First-principles data

HSE06 ΔSCF on r2SCAN geometries gives a nearest-neighbor Ca_La–Hᵢ pair in rhombohedral perovskite LaAlO₃ (charge 0, atom: Al with 6 O at 1.82 to 2.05 Å, 2.0 Å from the defect) (remark: such values missed their lab check, which had only other elements) a core-level Al 2p binding-energy shift (relative to the perfect crystal) of 0.23 eV.

PBEsol ΔSCF on HSE06 geometries gives an Al atom (bonded to 4 O at 1.70 to 1.94 Å; 3.1 Å from the defect's centre; 0.3 Å into the amorphous InGaZn4O7 from the interface) at an O vacancy (charge +2; 1.0 Å into the amorphous InGaZn4O7 from the interface) in a stack of amorphous Al2O3 on amorphous InGaZn4O7 (remark: atoms' shifts narrowly missed their lab check; one small model of the interface; includes a wider rearrangement of the stack; the frozen core made Al's shifts 12% off in test molecules) a core-level Al 2p binding-energy shift (relative to the same atom without the defect) of 0.38 eV, an initial-state part of the Al 2p shift (relative to the same atom without the defect) of 0.37 eV and a final-state (screening) part of the Al 2p shift (relative to the same atom without the defect) of 0.01 eV.

PBEsol ΔSCF on HSE06 geometries predicts that an Al atom (bonded to 3 O at 1.81 to 1.82 Å and 1 Zr at 2.89 Å; 1.6 Å from the defect's centre; 1.2 Å into the amorphous Al2O3 from the interface) at an O vacancy (charge 0; 0.5 Å into the amorphous Al2O3 from the interface) in a stack of a-ZrO₂ on a-Al₂O₃ (remark: atoms' shifts narrowly missed their lab check; one small model of the interface; the frozen core made Al's shifts 12% off in test molecules) has a core-level Al 2p binding-energy shift (relative to the same atom without the defect) of -1.07 eV, an initial-state part of the Al 2p shift (relative to the same atom without the defect) of -0.46 eV and a final-state (screening) part of the Al 2p shift (relative to the same atom without the defect) of -0.61 eV.

r2SCAN ΔSCF on HSE06 geometries gives an Al atom (bonded to 3 O at 1.75 to 1.77 Å and 1 H at 1.75 Å; bonded to the added H; 0.5 Å into the amorphous Al2O3 from the interface) at an O vacancy with added H (charge +1; 0.9 Å into the amorphous Al2O3 from the interface) in a stack of amorphous Al₂O₃ film on a β-Ga₂O₃(-201) substrate (remark: atoms' shifts narrowly missed their lab check; one small model of the interface; the glass has partly ordered; the frozen core made Al's shifts 12% off in test molecules) a core-level Al 2p binding-energy shift (relative to the same atom without the defect) of 0.65 eV.

r2SCAN ΔSCF gives Al on Zr's site next to C on O's site in monoclinic ZrO2 (P21/c) (charge +1, on the O site with 3 Zr at 2.05 to 2.16 Å, atom: Al with 4 O at 1.83 to 1.94 Å and 1 C at 1.92 Å, part of the defect) (remark: such values missed their lab check, which had only other elements) a core-level Al 2p binding-energy shift (relative to Al on Zr's site at charge -1) of -0.99 eV, an initial-state part of the Al 2p shift (relative to Al on Zr's site at charge -1) of -0.83 eV and a final-state (screening) part of the Al 2p shift (relative to Al on Zr's site at charge -1) of -0.16 eV.

PBEsol ΔSCF on HSE06 geometries predicts that an Al atom (bonded to 1 H at 1.73 Å and 4 N at 1.93 to 1.99 Å; bonded to the added H; 4.2 Å into the Al0.25Ga0.75N from the interface at the N face (000-1) of Al0.25Ga0.75N) at interstitial H (charge -1; 4.8 Å into the Al0.25Ga0.75N from the interface at the N face (000-1) of Al0.25Ga0.75N) in a stack of Al2O3 on Al0.25Ga0.75N(0001) (remark: atoms' shifts narrowly missed their lab check; one small model of the interface; the glass has partly ordered; the frozen core made Al's shifts 12% off in test molecules) has a core-level Al 2p binding-energy shift (relative to the same atom without the defect) of -0.65 eV, an initial-state part of the Al 2p shift (relative to the same atom without the defect) of -0.55 eV and a final-state (screening) part of the Al 2p shift (relative to the same atom without the defect) of -0.10 eV.

HSE06 ΔSCF predicts that an Al atom (bonded to 4 N at 1.85 to 2.13 Å; 2.0 Å from the defect's centre; 3.3 Å into the Al0.25Ga0.75N from the interface at the Ga face (0001) of GaN) at interstitial H (charge +1; 5.3 Å into the Al0.25Ga0.75N from the interface at the Ga face (0001) of GaN) in a stack of epitaxial Al₀.₂₅Ga₀.₇₅N on GaN(0001) with no misfit strain relaxation (remark: atoms' shifts narrowly missed their lab check; one small model of the interface; the alloy is an ordered stand-in; the frozen core made Al's shifts 12% off in test molecules) has a core-level Al 2p binding-energy shift (relative to the mean line inside the Al0.25Ga0.75N without the defect) of 1.01 eV.

r2SCAN ΔSCF on HSE06 geometries gives an Al atom (bonded to 1 H at 1.67 Å and 4 O at 1.82 to 1.93 Å; bonded to the added H; 2.0 Å into the amorphous Al2O3 from the interface at the Ga face (0001) of GaN) at an O vacancy with added 2 H (charge 0; 0.7 Å into the amorphous Al2O3 from the interface at the Ga face (0001) of GaN) in a stack of Al₂O₃/GaN(0001) interface (remark: atoms' shifts narrowly missed their lab check; one small model of the interface; the glass has partly ordered; the frozen core made Al's shifts 12% off in test molecules) a core-level Al 2p binding-energy shift (relative to the same atom without the defect) of -0.13 eV.

LAK ΔSCF on r2SCAN geometries predicts that an Al atom (bonded to 1 O at 1.87 Å and 7 Ti at 2.74 to 3.10 Å; 3.2 Å from the defect's centre; in the electrode's outer plane) at La on Ti's site (0.5 Å outside the electrode's outer plane) in a stack of monoclinic HfO2(001) between Ti3AlC(001) electrodes (remark: atoms' shifts narrowly missed their lab check; one small model of the interface; atoms move off their sites; the stack's own moments are left out; the frozen core made Al's shifts 12% off in test molecules) has a core-level Al 2p binding-energy shift (relative to the same atom without the defect) of -0.23 eV.

r2SCAN ΔSCF predicts that Al on Ge's site next to interstitial H in α-quartz GeO2 (P3121) (charge 0, atom: Al with 4 O at 1.71 to 1.89 Å, part of the defect) (remark: such values missed their lab check, which had only other elements) has a core-level Al 2p binding-energy shift (relative to Al on Ge's site at charge -1) of 1.36 eV, an initial-state part of the Al 2p shift (relative to Al on Ge's site at charge -1) of 1.32 eV and a final-state (screening) part of the Al 2p shift (relative to Al on Ge's site at charge -1) of 0.04 eV.

r2SCAN ΔSCF on HSE06 geometries gives an Al atom (bonded to 5 O at 1.85 to 1.93 Å; 2.3 Å from the defect's centre; 0.7 Å into the amorphous Al2O3 from the interface) at an O vacancy (charge 0; 0.4 Å into the amorphous Al2O3 from the interface) in a stack of a-Al₂O₃ on a-In₃GaZn₂O₈ (remark: atoms' shifts narrowly missed their lab check; one small model of the interface; the frozen core made Al's shifts 12% off in test molecules) a core-level Al 2p binding-energy shift (relative to the mean line inside the amorphous Al2O3 without the defect) of 0.49 eV.

PBEsol ΔSCF on HSE06 geometries predicts that an Al atom (bonded to 4 O at 1.79 to 1.89 Å and 1 F at 1.83 Å; bonded to the added F; 1.4 Å into the amorphous Al2O3 from the interface) at a Ga dangling bond (backed by three As) with added F (charge 0; 0.6 Å into the In0.5Ga0.5As from the interface) in a stack of Al₂O₃/In₀.₅Ga₀.₅As(110) interface (remark: atoms' shifts narrowly missed their lab check; one small model of the interface; the alloy is an ordered stand-in; the frozen core made Al's shifts 12% off in test molecules) has a core-level Al 2p binding-energy shift (relative to the mean line inside the amorphous Al2O3 without the defect) of -0.24 eV, an initial-state part of the Al 2p shift (relative to the mean line inside the amorphous Al2O3 without the defect) of -0.06 eV and a final-state (screening) part of the Al 2p shift (relative to the mean line inside the amorphous Al2O3 without the defect) of -0.18 eV.

r2SCAN ΔSCF gives a nearest-neighbor Al_C–Be_C pair in diamond (C) (charge -1, atom: Al with 6 C at 1.86 to 2.25 Å and 1 Be at 1.96 Å, part of the defect) (remark: such values missed their lab check, which had only other elements; one k-point can split like atoms by about 0.3 eV) a core-level Al 2p binding-energy shift (relative to Al on C's site at charge -1) of 1.37 eV, an initial-state part of the Al 2p shift (relative to Al on C's site at charge -1) of 1.41 eV and a final-state (screening) part of the Al 2p shift (relative to Al on C's site at charge -1) of -0.04 eV.

HSE06 ΔSCF predicts that an Al atom (bonded to 4 N at 1.89 to 1.91 Å; 3.3 Å from the defect's centre; 3.3 Å into the Al0.25Ga0.75N from the interface at the metal face (0001) of Al0.25Ga0.75N) at interstitial H (charge +1; 1.4 Å into the Al0.25Ga0.75N from the interface at the metal face (0001) of Al0.25Ga0.75N) in a stack of Si₃N₄/Al₀.₂₅Ga₀.₇₅N (polar faces) (remark: atoms' shifts narrowly missed their lab check; one small model of the interface; the frozen core made Al's shifts 12% off in test molecules) has a core-level Al 2p binding-energy shift (relative to the mean line inside the Al0.25Ga0.75N without the defect) of 0.36 eV.

HSE06 ΔSCF on r2SCAN geometries gives a nearest-neighbor B_Al–S_N pair in aluminum nitride AlN (charge +1, atom: Al with 3 N at 1.85 Å and 1 S at 2.26 Å, 2.3 Å from the defect) (remark: such values missed their lab check, which had only other elements) a core-level Al 2p binding-energy shift (relative to the perfect crystal) of 0.63 eV.

HSE06 ΔSCF gives an Al atom (bonded to 4 O at 1.76 to 2.02 Å and 1 S at 2.26 Å; bonded to the added S; 0.1 Å into the amorphous InGa3Zn2O8 from the interface) at an O vacancy with added S (charge 0; 0.6 Å into the amorphous Al2O3 from the interface) in a stack of a-Al₂O₃ on a-InGa₃Zn₂O₈ (remark: atoms' shifts narrowly missed their lab check; one small model of the interface; includes a wider rearrangement of the stack; the frozen core made Al's shifts 12% off in test molecules; includes this model's interface dipole) a core-level Al 2p binding-energy shift (relative to the mean line inside the amorphous Al2O3 without the defect) of -0.50 eV.

HSE06 ΔSCF on r2SCAN geometries predicts that Zn on Al's site next to interstitial Cu in α-Al2O3 (R-3c) (charge 0, atom: Al with 6 O at 1.78 to 2.17 Å and 1 Cu at 2.17 Å, 2.2 Å from the defect) (remark: such values missed their lab check, which had only other elements) has a core-level Al 2p binding-energy shift (relative to the perfect crystal) of -0.20 eV.

HSE06 ΔSCF gives an Al atom (bonded to 5 O at 1.71 to 2.08 Å; 3.2 Å from the defect's centre; 0.8 Å into the amorphous Al2O3 from the interface) at an O vacancy (charge +2; 0.1 Å into the amorphous Al2O3 from the interface) in a stack of a-HfO₂ on a-Al₂O₃ (remark: atoms' shifts narrowly missed their lab check; one small model of the interface; includes a wider rearrangement of the stack; atoms move off their sites; a lower structure may be missing; the frozen core made Al's shifts 12% off in test molecules) a core-level Al 2p binding-energy shift (relative to the mean line inside the amorphous Al2O3 without the defect) of -0.15 eV.

r2SCAN ΔSCF gives C on As's site next to Si on Al's site in zinc-blende AlAs (F-43m) (charge 0, atom: Al with 1 C at 2.08 Å and 3 As at 2.51 to 2.54 Å, 2.1 Å from the defect) (remark: such values missed their lab check, which had only other elements; one k-point can split like atoms by about 0.3 eV) a core-level Al 2p binding-energy shift (relative to the perfect crystal) of 0.19 eV, an initial-state part of the Al 2p shift (relative to the perfect crystal) of 0.12 eV and a final-state (screening) part of the Al 2p shift (relative to the perfect crystal) of 0.07 eV.

PBEsol ΔSCF on r2SCAN geometries predicts that Al on B's site next to Be on B's site in h-BN (P63/mmc) (at the measured lattice, charge -1, atom: Al with 4 N at 1.75 to 2.01 Å, part of the defect) (remark: such values missed their lab check, which had only other elements) has a core-level Al 2p binding-energy shift (relative to Al on B's site at charge 0) of -0.65 eV.

PBEsol ΔSCF on r2SCAN geometries gives an Al atom (bonded to 4 O at 1.75 to 1.88 Å and 1 H at 1.80 Å; bonded to the added H; 2.8 Å into the amorphous Al2O3 from the electrode's outer plane) at H on O's site (1.5 Å into the amorphous Al2O3 from the electrode's outer plane) in a stack of W(110)–amorphous Al₂O₃–W(110) junction with O added at an areal density of 6.2 nm⁻² (remark: atoms' shifts narrowly missed their lab check; one small model of the interface; the stack has a lower, rebuilt form; includes a wider rearrangement of the stack; atoms move off their sites; the shift's zero is unsure by a few tenths of an eV; the frozen core made Al's shifts 12% off in test molecules) a core-level Al 2p binding-energy shift (relative to the mean line 3 to 5.5 Å from the metal in the amorphous Al2O3 without the defect) of -0.68 eV, an initial-state part of the Al 2p shift (relative to the mean line 3 to 5.5 Å from the metal in the amorphous Al2O3 without the defect) of -0.44 eV and a final-state (screening) part of the Al 2p shift (relative to the mean line 3 to 5.5 Å from the metal in the amorphous Al2O3 without the defect) of -0.24 eV.

r2SCAN ΔSCF on HSE06 geometries gives an Al atom (bonded to 4 O at 1.76 to 1.86 Å and 1 F at 1.91 Å; bonded to the added F; 0.2 Å into the amorphous InGaZnO4 from the interface) at an O vacancy with added F (charge +1; 0.7 Å into the amorphous Al2O3 from the interface) in a stack of a-Al₂O₃ on a-InGaZnO₄ (remark: atoms' shifts narrowly missed their lab check; one small model of the interface; includes a wider rearrangement of the stack; the frozen core made Al's shifts 12% off in test molecules; the band offset between the layers probably has the wrong sign) a core-level Al 2p binding-energy shift (relative to the mean line inside the amorphous Al2O3 without the defect) of 0.05 eV.

r2SCAN ΔSCF on HSE06 geometries predicts that an Al atom (bonded to 2 O at 1.74 to 1.78 Å and 1 C at 1.90 Å; 2.9 Å from the defect's centre; 0.4 Å into the amorphous Al2O3 from the interface at the C face (000-1) of 4H-SiC) at an O vacancy (charge +2; 1.8 Å into the amorphous Al2O3 from the interface at the C face (000-1) of 4H-SiC) in a stack of Al₂O₃-covered 4H-SiC(0001) (remark: atoms' shifts narrowly missed their lab check; one small model of the interface; includes a wider rearrangement of the stack; atoms move off their sites; the frozen core made Al's shifts 12% off in test molecules) has a core-level Al 2p binding-energy shift (relative to the mean line inside the amorphous Al2O3 without the defect) of 0.14 eV.

LAK ΔSCF on r2SCAN geometries predicts that an Al atom (bonded to 3 O at 1.72 to 1.77 Å and 1 C at 1.89 Å; bonded to the added C; 2.8 Å into the amorphous Al2O3 from the electrode's outer plane) at C on O's site (0.9 Å outside the electrode's outer plane) in a stack of Mo(110)–amorphous Al₂O₃–Mo(110) junction with O added at an areal density of 6.2 nm⁻² (remark: atoms' shifts narrowly missed their lab check; one small model of the interface; the stack has a lower, rebuilt form; includes a wider rearrangement of the stack; atoms move off their sites; the frozen core made Al's shifts 12% off in test molecules) has a core-level Al 2p binding-energy shift (relative to the same atom without the defect) of -1.03 eV.